DFT results

According to PET-MAD-S 1.6 (machine-learned potential), MgGeN2 (space group P3m1, No. 156) has an atomic volume of 12.0 Å^3/atom.
According to PBE+U, BaPbZr2O6 (space group I4mm, No. 107) has a me* of 0.58 m0.
According to MEAM (force field), MnCo3 (space group P-6m2, No. 187) has a bulk modulus B of 184 GPa.
At the PBE level, ordered Zr0.25Ti0.75O2 (space group P2, No. 3) shows a theoretical direct band gap of 2.775 eV.
According to LAK, Ni2AuInBi (space group P3m1, No. 156) has a DOS within ~0.2 eV of EF of 0.353 states/eV per atom.
According to Stillinger-Weber (force field), ordered HgS0.2Se0.4Te0.4 (space group Imm2, No. 44) (remark: without LO-TO splitting) has a highest Γ-point phonon frequency of 330 cm^-1.
According to PBE, Pb3HfZrTiO9 (space group P3m1, No. 156) ((0001)-plane biaxial strain: +2%) has a me* of 0.60 m0.
At the PBEsol level, NiCo2SiGe (space group P3m1, No. 156) (sheared by +6.75% between the [11-20] and [0001] axes) shows a DOS within ~0.2 eV of EF of 0.761 states/eV per atom, a strain-induced change in total energy of 11.81 meV/atom and a shearing stress of 4.670 GPa.
According to r2SCAN, Si3Ge2Sn (space group P3m1, No. 156) ((0001)-plane biaxial strain: -0.5%) has a lattice parameter a of 4.012 Å, a unit-cell edge length c of 9.909 Å, a ρ of 4.187 g/cm^3, an average distance from each atom to its closest neighbor of 2.407 Å, a shortest Si nearest-neighbour distance of 2.337 Å and a longest Si bond length in the first coordination shell of 2.517 Å.
According to WC, ordered Mg0.25Cd0.5Hg0.25Te (space group Cm, No. 8) (uniaxial strain ∥ [001]: +2.4%, transverse dimensions constant) has a hole conductivity effective mass (directional harmonic mean) of 0.158 m0, a strain-induced change in total energy of 3.558 meV/atom and a uniaxial normal stress (compression negative) of 1.364 GPa.
According to PBE, Sr2TiTaO6 (space group P4/mmm, No. 123) (sheared by +1.5% between the [110] and [001] axes) has an average distance from each atom to its closest neighbor of 2.146 Å, a shortest Ta nearest-neighbour distance of 2.002 Å and a longest Ta bond length in the first coordination shell of 2.005 Å.
At the PBEsol+U level, ordered Hf0.25Zr0.25Ti0.5O2 (space group C222, No. 21) ((001)-plane biaxial strain: +1.5%) shows an atomic volume of 12.9 Å^3/atom.
At the PET-OMat-S+D3(BJ) (machine-learned potential) level, Ga2AlSbAs2 (space group P3m1, No. 156) (uniaxial strain ∥ [11-20]: -3%, transverse dimensions constant) shows a strain-induced change in total energy of 7.990 meV/atom and a uniaxial normal stress (compression negative) of -3.452 GPa.
According to PBEsol, WN2 (space group P-6m2, No. 187) has a static dielectric constant of 13.7.
At the r2SCAN level, IrCu (space group Pm-3m, No. 221) shows an atomic volume of 12.9 Å^3/atom.
According to rSCAN, ReMnAl2Pb2 (space group P-4m2, No. 115) has a DOS within ~0.2 eV of EF of 0.291 states/eV per atom, a near-EF spin polarization of -24.50 % and a maximum atom-resolved spin moment of 3.293 μB.